DFT results

Crystal & Symmetry & System & Functional & Remark & Result \\
\hline
PbBrI(110) surface & No. 62 & 10.0 Å thick layer & DFT-PBEsol & - & calculated minimum direct band gap 2.459 eV \\
Cs₂La₂SSe₃ & No. 156 & - & DFT-HSE06 & - & formation energy per atom -2.03 eV/atom \\
BaTaSe₃(10-10) surface & No. 194 & 6.1 Å thick layer & vdW-DF-cx & doubtful: it includes the strain energy of another functional's geometry & specific surface energy 0.44 J/m^2 \\
double perovskite NaBa₂O₆I(110) surface & - & 8.8 Å thick layer & DFT-HSE06 & - & calculated minimum direct band gap 3.915 eV \\
Ba₂LaRu₆Sb₆ & No. 69 & - & PET-OMAD-S (machine-learned potential) & - & shear sound speed (polycrystalline) 2.191 km/s; Debye temperature from elastic wave velocities 257.6 K \\
Sc₃Rh₂(0001) surface & No. 164 & 5.5 Å thick layer & DFT-PBEsol & - & work function Φ 2.80 eV \\
Pd2Se3 & - & neutral Pd-on-Se antisite (3-fold site) in a sheet, 20-atom cell & HISS & - & calculated widest gap in the density of states around EF 1.297 eV; calculated energy gap between occupied and unoccupied states 1.297 eV \\
YNiAl2 & Cmcm & - & r2SCAN+rVV10 & - & formation energy per atom -0.69 eV/atom \\
Ga₂S₂Te & No. 109 & As dopant on a Te site, site fraction 1/6 & DFT-HSE06 & - & calculated energy gap between occupied and unoccupied states 1.499 eV; total spin magnetic moment of the cell 1 Bohr magnetons; maximum site-projected spin moment 0.458 Bohr magnetons \\
CsAlTe₂ & No. 15 & - & r2SCAN+SOC & - & electron effective mass m* 0.70 m₀ \\
ordered GaSe₀.₅S₀.₅ & No. 160 & neutral S vacancy defect, 28-atom simulation cell, with respect to the elemental phases & DFT (LDA) & doubtful: it includes the strain energy of another functional's geometry & defect formation enthalpy ΔHf 3.32 eV \\
YCu₄Al₂(101) surface & No. 139 & 11.9 Å thick layer & vdW-DF3-opt2 & doubtful: it includes the strain energy of another functional's geometry & specific surface energy 1.62 J/m^2 \\
Mn₂FeCoN₄ & No. 82 & Cd dopant on a Co site, site fraction 1/4 & DFT-r2SCAN & - & substitution energy E_sub 2.02 eV \\
LaYNiCu(110) surface & No. 216 & 7.3 Å thick layer & DFT-PBEsol & - & specific surface energy 1.01 J/m^2 \\
Se₂S & No. 4 & Cl dopant on a Se site (site 2 of 2), site fraction 1/24 & r2SCAN+D3(BJ) & - & cell parameter a 4.174 Å; lattice parameter b 8.311 Å; unit-cell parameter c 4.790 Å; doped-site bond distance d_avg, averaged over the 2 nearest neighbours 2.624 Å; atomic volume change ΔΩ/Ω0 2.531 % \\
La₂SbSe & - & film, in (11-20) orientation,, roughly 9 Å in thickness, corresponding to a {110} face of the cubic parent & DFT-PBEsol & - & work function Φ 3.19 eV \\
Sc₂Hf₂Zr(10-11) surface & No. 166 & 8.2 Å thick layer & DFT-PBEsol & - & mean density of states in a window of roughly ±0.2 eV centred on EF 1.415 states/eV per atom \\
Cs₂Ag₂ZrS₃Se & No. 1 & neutral Zr antisite on the Ag site (site 2 of 2), 36-atom simulation cell, with respect to the elemental phases & MACE-MPA-0 (machine-learned potential) & - & defect formation enthalpy ΔHf -0.69 eV \\
Mo₅Ag(100) surface & No. 12 & 7.7 Å thick layer & DFT-r2SCAN & - & work function Φ 3.91 eV \\
Hf2GeSb & R3m & Pb substituting for Sb, 1 in 13 & r2SCAN+SOC & doubtful: it includes the strain energy of another functional's geometry & substitution energy E_sub 1.48 eV \\
Sc₈C₄Sb₂AsP & No. 44 & - & DFT-PBEsol & - & mean density of states in a window of roughly ±0.4 eV centred on EF 0.290 states/eV per atom; Sc₄C₂SbAs–Sc₄C₂SbP mixing energy (P-6m2 endmembers as reference) 2.931 meV/atom \\
VIr2Zn & P4/mmm & (110) surface, 5.9 Å film & r2SCAN+SOC & - & specific surface energy 2.68 J/m^2 \\
Li₂MgMnF₆ & No. 146 & Pb dopant on a Li site (site 1 of 2), site fraction 1/8 & DFT-r2SCAN & - & cell parameter a 5.280 Å; unit-cell parameter c 13.86 Å; doped-site bond distance d_avg, averaged over the 3 nearest neighbours 2.362 Å; atomic volume change ΔΩ/Ω0 6.909 % \\
RbHgTlCl₆ & No. 149 & - & DD-PBE0 & - & calculated widest gap in the density of states around EF 4.715 eV; calculated energy gap between occupied and unoccupied states 4.715 eV \\
V₂Mo(110) surface & No. 139 & 8.5 Å thick layer & DFT-PBEsol & - & mean density of states in a window of roughly ±0.2 eV centred on EF 1.109 states/eV per atom \\
NdZnAsO(100) surface & No. 129 & 4.0 Å thick layer & DFT-PBEsol & - & magnetization M 0.77 μ_B/atom \\
Li₅CuO₄(100) surface & No. 2 & 9.9 Å thick layer & DFT-PBEsol & - & IP 4.26 eV \\
CeOBiS₂(100) surface & No. 129 & 8.1 Å thick layer & DFT-PBEsol & - & mean density of states in a window of roughly ±0.2 eV centred on EF 1.681 states/eV per atom; spin polarization ratio near the Fermi energy 81.54 %; maximum site-projected spin moment 0.581 Bohr magnetons \\
Mo₄S₂TeSe₅ & No. 6 & - & r2SCAN+rVV10 & - & theoretical density 6.506 g/cc; mean distance to the closest neighbouring atom 2.482 Å; cell parameter a 5.709 Å; lattice parameter b 3.300 Å; unit-cell parameter c 13.15 Å; conventional-cell β 90.62 deg \\
Cr₃N₂ & - & film, in (0001) orientation,, ~7 Å thick, outermost N replaced by O & TM & - & work function Φ 5.15 eV \\
CoPdSi & No. 129 & Al dopant on a Si site, site fraction 1/8 & r2SCAN+rVV10 & - & substitution energy E_sub 0.43 eV \\
Ba₂SrSn₂Sb₄ & No. 12 & Si dopant on a Sb site (7-fold site), site fraction 1/16 & DFT-HSE06 & - & mean density of states in a window of roughly ±0.4 eV centred on EF 0.187 states/eV per atom \\